Q: What does harmonic transition-state theory on rev-vdW-DF2 give for the reaction Ru(PF2)2(PF3)* → Ru(PF2)(PF3)* + PF2* on Ru(0001) (remark: this method missed its lab check on barriers)?
A: The log10 of the backward rate constant in s⁻¹ (300 °C, per site at unit coverages) is 7.9.

Task: estimate the rev-vdW-DF2//r²SCAN+rVV10 result for SiH4 adsorbed on amorphous SiO2 with 4.1 Si-CH3 per nm² (coverage 0.69 per nm², intact) (remark: not checked against measurements; one small patch, and a learned potential made the glass).
Answer: adsorption energy (negative if bound) -0.30 eV

Task: estimate the rev-vdW-DF2//r²SCAN+rVV10 result for the reaction HfCp2Cl2 → C10H9Cl2Hf* + H* (by C-H scission; HfCp2Cl2 = dichlorobis(cyclopentadienyl)hafnium) on bare Cu(111) (0.88 nm² cell) (remark: r2SCAN+rVV10 missed its lab check on barriers).
Answer: activation barrier (from the adsorbed state) 1.40 eV and transition-state energy (relative to the separated reactants) 0.65 eV

Task: estimate the r2SCAN meta-GGA result for an In atom (bonded to 5 O; 3.27 Å from the defect) at an O vacancy holding two H (charge +2; as one H on metal and a hydroxyl; the missing O was bonded to 1 In, 2 Ga and 1 Zn; nearest metals Zn at 1.8 Å, In at 2.0 Å, Ga at 2.4 Å, Ga at 2.8 Å and Ga at 3.2 Å) in amorphous indium gallium zinc oxide with an atomic ratio of In:Ga:Zn = 1:2:1 (remark: not checked against measurements; a learned potential made the glass; includes a lasting rearrangement of the glass; without the cell's charged background, about 0.2 eV higher per unit of positive charge; with the core hole its sign may differ).
Answer: initial-state In 1s binding-energy shift (relative to its element's mean in the defect-free film) 0.05 eV and initial-state In 1s binding-energy shift (relative to the same atom without the defect) 0.05 eV

Q: What does rev-vdW-DF2 give for the surface step H₂* + F* → HF* + H* over Al/Rh-terminated RhAl(110) (remark: not checked against measurements)?
A: The reaction energy (each species adsorbed separately) is 0.61 eV.

Q: What does DD-PBE0 on r²SCAN+rVV10 geometries give for GdScO₃ with the perovskite structure (film orientation: (001), biaxial strain: +3%, space group: Cc, No. 9) (remark: not checked against measurements; 4f levels left out)?
A: The theoretical band gap is 6.3 eV.

Q: What does ωB97M-V//ωB97X-D3(BJ) give for the gas-phase dissociative ionization e⁻ + GeEt2 → GeEt⁺ + C2H5 + 2 e⁻ (remark: not checked against measurements)?
A: The thermochemical threshold energy at 0 K is 9.28 eV.

Q: What does DD-PBE0 on HSE06 geometries give for the fluorine-fluorine pair (Fᵢ–F_{O}) in monoclinic HfO₂ (P2₁/c, no. 14) (charge -1, spin 1/2, on the O site with 3 Hf at a mean 2.08 Å, about C1 symmetry, nucleus: O with 4 Hf at 2.13 to 2.23 Å, 2.23 Å from the atom with the most spin)?
A: The isotropic ¹⁷O hyperfine coupling a is -4.25 MHz, the axial ¹⁷O hyperfine coupling b (A∥ = a + 2b) is -4.17 MHz, the quadrupole coupling eQVzz/h of ¹⁷O is -1.06 MHz and the net spin on the atom (in its Voronoi cell) is 0.053 electrons.

Q: What does ωB97M(2)//PBE0-D3(BJ) give for the gas-phase reaction ZnCp2 + H2O → ZnCp(OH) + CpH (remark: not checked against measurements)?
A: The reaction enthalpy at 298 K is 13.5 kJ/mol.

Q: What does r2SCAN meta-GGA give for an O atom (bonded to 2 In and 1 Ga; 2.74 Å from the defect) at an O vacancy holding one H (charge +1; as H on metal; the missing O was bonded to 2 In and 1 Ga; nearest metals Ga at 1.7 Å, In at 2.0 Å, In at 2.4 Å, Ga at 3.3 Å and Zn at 3.8 Å) in underdense amorphous InGaZnO₄ of density 4.75 g/cm³ (remark: not checked against measurements; a learned potential made the glass; without the cell's charged background, about 0.2 eV higher per unit of positive charge; with the core hole its sign may differ)?
A: The initial-state O 1s binding-energy shift (relative to its element's mean in the defect-free film) is 0.15 eV and the initial-state O 1s binding-energy shift (relative to the same atom without the defect) is 0.32 eV.

Task: estimate the one-shot HSE06 on r²SCAN+rVV10 orbitals and geometries result for a free-standing (112) film of 8 cation layers cut from tetragonal (P42/nmc) ZrO2 (indexed on a 3.6 × 3.6 × 5.2 Å cell, with 4 H2O taken up on each face per 37 Å² cell) (remark: not checked against measurements; it may have no barrier to the lower form; sensitive to the arrangement of H; only metastable; the k-mesh can miss a band edge).
Answer: electron affinity (from the bulk band edge, mean of both faces) 1.29 eV

Q: What does HSE06 + transition-state theory with a kT/h prefactor give for regular Si-Si bond near the Si₄O₅N₂/Si(001) interface (0.1 Å into the amorphous Si4O5N2 from interface 2, total charge 0, reaction: Si-Si + HF → Si-F + H-Si) (remark: one path at one site in one model; not checked against measurements)?
A: The log10 of the zero-point-corrected reverse rate per second (at 125 °C) is -0.1 and the log10 of the zero-point-corrected reverse rate per second (at 400 °C) is 5.5.

Q: What does r²SCAN+rVV10 give for Ti(NMe2)4 adsorbed on Ir(111), with a quarter layer of O in fcc hollows (2×2) (0.98 intact molecules per nm²) (remark: partly dissociated, with a bond stretched by over 18%)?
A: The net Bader charge on the adsorbate is 0.52 e and the work function change on adsorption is -1.84 eV.

Q: What does r²SCAN+rVV10 give for the tetragonal (P42/nmc) phase of Hf₀.₅Zr₀.₅O₂ doped with Ca on 6.25% of cation sites, with 3.12% of the O sites vacant for charge compensation (relaxed lattice parameters and positions (zero stress), one Hf₁₅Zr₁₅Ca₂O₆₂ SQS, no configurational averaging) (remark: not checked against measurements; the tetragonal cell is distorted, and is tetragonal only on average)?
A: The mean optical permittivity is 4.79.

Task: estimate the r2SCAN meta-GGA result for sulfur at the symmetric [1̄11] tilt boundary Σ13 (431) of bcc molybdenum (interstitial, 3.95 solute atoms/nm²).
Answer: shortest S-Mo distance 2.38 Å, shortest S-S distance 2.73 Å, Bader charge of the S solute -1.09 e and expansion normal to the boundary, relative to the clean one 0.37 Å

Q: What does ωB97M-V/SMD//B3LYP-D4 give for the reaction of H₃O⁺(aq) with the SiO₂ model cluster Si(OSiH₃)₂Cl-OSiH₃ that hydrolyzes the Si–O bond (3 additional H2O treated explicitly, etchant at 1 mol dm⁻³, associative route as a second alternative to the lowest found) (remark: this method missed its lab check; probably too high, as the hydronium must stay beside the bond)?
A: The Gibbs energy barrier at 25 °C (largest rise from the reactants or any minimum reached first) is 123.2 kJ/mol.